At the vdW-DF-cx level, monoclinic Sn2Ge5Se3Te4 in Cm, No. 8 (remark: doubtful: the gap is so narrow that the bands may be crossed or inverted) shows a calculated band gap of 0.09 eV.
According to AM05, rhombohedral LiCa2AgCl6 (lithium calcium silver chloride) in R3, No. 146 (+1% biaxial strain in the (0001) plane) has a calculated band gap of 3.66 eV.
According to HSE, rhombohedral RuAgF6 (ruthenium silver fluoride) in R-3, No. 148 (-1.2% uniaxial strain along [0001]) has a calculated band gap of 2.42 eV.
According to rVV10, WMo2TiSe8 in P3m1 (+3.6% uniaxial strain along [11-20]) has a calculated band gap of 0.00 eV.
According to PBE0, orthorhombic Ag2SnSe3 (silver tin selenide) in Cmc21, No. 36 has a calculated band gap of 1.38 eV. In experiments on Ag2SnSe3 (phase not stated), the band gap is 0.84 eV (77 K, photoelectric gap, photoconductivity).
At the HSE level, rhombohedral PbZn6S7 (lead zinc sulfide) in R3m, No. 160 shows a calculated band gap of 1.18 eV.
According to optB86b-vdW, In2SbAl2P5 in I-4m2 has a calculated band gap of 0.00 eV.
According to LDA, monoclinic Na2CaHfTe4 (sodium calcium hafnium telluride) in P2/m, No. 10 (+2% biaxial strain in the (010) plane, other dimensions held) has a calculated band gap of 0.17 eV.
According to r²SCAN, delafossite CuYO2 in R-3m, No. 166 (-1.2% biaxial strain in the (10-10) plane) has a calculated band gap of 2.87 eV. As measured, unstrained CuYO2 (phase not stated) has an optical gap of 3.5 eV.
At the HSE12 level, cubic ordered Zr0.75Ti0.25Se2 in P-43m, No. 215 shows a calculated band gap of 1.32 eV.
According to HSE, Cd3PtGa3Ge2 in P-62m (at 9 GPa) has a calculated band gap of 0.00 eV.
According to HSE, rhombohedral Ga3In4N6Sb in R3m, No. 160 has a calculated band gap of 0.00 eV.
According to HSE, orthorhombic Cu2ZnGeS4 (CZGeS) in Pmn21, No. 31 (at 12 GPa) has a calculated band gap of 2.41 eV. Experiment gives Cu2ZnGeS4 (wurtz-stannite, Pmn21) at ambient pressure a band gap of 2.25 eV (direct).
At the optB88-vdW level, Hf4Se7Te in P3m1 shows a calculated band gap of 0.00 eV.
At the HSEsol level, TaTiW2Mo2 in I4/mmm shows a calculated band gap of 0.00 eV.
According to HSE, K2PbMo2O8 in R-3m has a calculated band gap of 4.55 eV.
At the HSE12s level, orthorhombic Ta3N5 (tritantalum pentanitride) in Cmcm, No. 63 (-3% uniaxial strain along [001]) shows a calculated band gap of 2.31 eV.
According to HSE03, orthorhombic intermetallic Co2AuAl4 in Imm2, No. 44 has a calculated band gap of 0.00 eV.
At the HSE06+D3(BJ) level, C8H7ClO2Ru in P-1 (+2% biaxial strain in the (001) plane) shows a calculated band gap of 3.99 eV.
According to GGA-PBEsol, orthorhombic Hf2TaNiSi4 (hafnium tantalum nickel silicide) in Pmm2, No. 25 has a calculated band gap of 0.00 eV.
According to GGA-PBEsol, orthorhombic intermetallic HfZr6In in Cmmm, No. 65 (P4/mmm order) (remark: doubtful: it relaxed to a cell whose proportions differ from the given one's by over 8%) has a calculated band gap of 0.00 eV.
At the HSE06+D3(BJ) level, C2N2Se in Pbca (on the lattice of C2N2S) shows a calculated band gap of 4.47 eV.
At the AM05 level, Ba2OsP2 in I4/mmm shows a calculated band gap of 0.00 eV.
At the AM05 level, trigonal WSn4C5 (tungsten tin carbide) in P3m1, No. 156 shows a calculated band gap of 0.00 eV.